First-principles data

[PBE+D3(BJ)] SnZnO2 in No. 99: volume per atom = 17 Å³/atom
[MACE-MPA-0 (machine-learned potential)] ordered GaP0.5As0.5 in No. 26, under uniaxial strain of +3.6% in the [010] direction: volume per atom = 23 Å³/atom